When an unsupported (101) nanosheet comprising 8 cationic layers of orthorhombic Pca21-Hf0.5Zr0.5O2 (polar axis c, Hf and Zr in alternate planes, with 3 × (O replaced by NH) on each face per 37 Å² cell) is calculated with r²SCAN+rVV10 (remark: not checked against measurements; it may have no barrier to the lower form; only metastable), the effective CN in cation plane 7, counted from the surface toward which the polarization points is 6.3 and the effective CN in cation plane 8, counted from the surface toward which the polarization points is 5.0.